Calculated properties

Calculations on the (112) facet of cesium yttrium telluride CsYTe₄ (space group I4/mcm, #140) with r²SCAN+rVV10 (remark: may be polar) yield a surface energy σ of 0.52 J m-2.
Calculations on the (131) facet of thallium thorium telluride Tl₂ThTe₃ (space group C2/m, #12) with r²SCAN yield a surface energy σ of 0.29 J m-2.
Calculations on the (312) surface of Cs8PdI6 (space group I4/mmm) with r²SCAN+rVV10 yield a surface energy σ of 0.21 J m-2.
With r²SCAN+rVV10, we obtain for the (001) facet of lead bismuth telluride Pb₂BiTe₄ (space group C2/m, #12) a surface energy σ of 0.24 J m-2.
Calculations on a dialuminum tritelluride(103) slab (space group I4̄2d, #122) with r²SCAN (remark: may be polar) yield a surface energy σ of 0.18 J m-2.
With r²SCAN, we obtain for a Zr₃O₃N₂(023) slab (space group Cmcm, #63) a surface energy σ of 1.18 J m-2.
Calculations on an intermetallic Er₂Pt₉Ga₃(111) slab (space group C2/c, #15) with r²SCAN yield a surface energy σ of 1.69 J m-2.
Calculations on a Sr₁₆Bi₇PdPtSc₇O₄₈(001) slab (space group P1̄, #2) with r²SCAN (remark: may be polar) yield a surface energy σ of 1.22 J m-2.
Calculations on a germanium disulphide(101̄0) slab (space group P3₂21, #154) with r²SCAN+rVV10 (remark: may be polar) yield a surface energy σ of 0.40 J m-2.
With r²SCAN, we obtain for a Ba₇I₂F₁₂(101̄0) slab (space group P6̄, #174) (another cut of the same face) a surface energy σ of 0.40 J m-2.
Calculations on the (021) surface of NiPt6Al2 (space group Fmmm) with r²SCAN yield a surface energy σ of 1.95 J m-2.
With r²SCAN, we obtain for a HgInGaSe₂S₂(011) slab (space group C2, #5) a surface energy σ of 0.42 J m-2.